{"compound": "rhombohedral Ti2NiAl3", "space_group": "R-3m", "system": "keeping the Hf2NiAl3 lattice", "method": "DFT-PBEsol", "net spin moment [μB/atom]": 0.1}
{"compound": "tetragonal CrRh6Ag", "space_group": "P4/mmm", "method": "DFT-PBEsol", "average volume per atom [Å3/atom]": 14}
{"compound": "tetragonal SnZnSe2", "space_group": "I-42d", "method": "DFT (LDA)", "average volume per atom [Å3/atom]": 24}
{"compound": "Nb2Cr3Ru", "space_group": "R-3m", "method": "SCAN", "calculated E_gap [eV]": 0.0}
{"compound": "tetragonal MgNa2SnS4", "space_group": "P-42m", "system": "keeping the MgAg2SnS4 lattice", "method": "GW (G0W0 from r2SCAN)", "calculated E_gap [eV]": 3.8}
{"compound": "C7H6As2", "space_group": "P21", "system": "on the lattice of C7H6P2", "method": "GW (G0W0 from PBEsol)", "calculated lowest direct bandgap [eV]": 3.478}
{"compound": "D022 VAl3", "space_group": "I4/mmm", "system": "+3.6% shear strain between [100] and [001]", "method": "HSEsol", "calculated E_gap [eV]": 0.0}
{"compound": "monoclinic C4Se6", "space_group": "P21/c", "method": "HSE06+D3(BJ)", "remark": "doubtful", "electron effective mass m* [m_0]": 1.39}